DFT results

| compound | space group | case | functional | result | measured |
|---|---|---|---|---|---|
| In4Ge(PF6)4BrF | P1, No. 1 | - | r²SCAN | density ρ 3.35 g cm⁻³; formation energy ΔE_cp relative to the most competing phases 55 meV atom⁻¹; E_coh 3.94 eV/atom | - |
| Ca3Al2C2O2 | R-3m, No. 166 | - | HSE06 | formation enthalpy -1.48 eV/atom | - |
| MgV2O6 | C2/m, No. 12 | temperature: 300 | Boltzmann equation in PET-MAD, on a structure that the potential relaxed and DFT didn't | mean LTC at 300 K (phonon Boltzmann equation, machine-learned force field) 4.61 W/mK; maximum directional lattice thermal conductivity κ_lat at T = 300 K (BTE with MLIP force constants) 6.24 W/mK; lattice thermal conductivity along the least conductive direction at 300 K (BTE, machine-learned potential) 3.19 W/mK; ratio of largest to smallest principal lattice thermal conductivity at 300 K from the phonon Boltzmann equation with a machine-learnt potential 1.96; directionally averaged lattice thermal conductivity κ_L of the isotopically pure crystal at 300 K from the phonon BTE with an ML potential 4.62 W/mK; mode-averaged relative phonon linewidth ⟨Γ/ω⟩ (MLFF + BTE, 300 K) 3.83 % | - |
| D019 Ti3Ga | P63/mmc, No. 194 | - | r²SCAN | spin polarization P of the electric current (P < 0 for minority spin) 0.00 %; lowest intraband plasma frequency over all polarization directions 1.96 eV; intraband plasma frequency maximised over crystal directions 3.16 eV; bulk resistivity times mean free path, ρ_0λ 23.0 10⁻¹⁶ Ω m²; resistivity × electron MFP, best axis 14.1 10⁻¹⁶ Ω m²; ρ_0λ along the worst transport axis 33.4 10⁻¹⁶ Ω m² | - |
| MoRe | P42/mmc, No. 131 | - | r²SCAN | calculated E_g 0.00 eV | MoRe (phase not stated): band gap 0 eV (a metal, no gap) |
| AlZr8N7 | P63/mmc, No. 194 | - | r²SCAN | magnetic moment per atom 0.00 μB per atom | - |
| NaInSn2P4 | I-4, No. 82 | - | r²SCAN | density ρ 3.92 g cm⁻³; formation energy ΔE_cp relative to the most competing phases 103 meV atom⁻¹; E_coh 3.12 eV/atom | - |
| ReIr | Pmma, No. 51 | - | G0W0@r2SCAN | G0W0 quasiparticle lifetime of electrons 2 eV above the Fermi level 9.9 fs; electron IMFP at 2 eV (G0W0) 4.1 nm; electron IMFP at 5 eV (G0W0) 1.9 nm; G0W0 hole lifetime at 2 eV 14.7 fs; inelastic scattering length of holes at 2 eV in the G0W0 approximation 6.4 nm | - |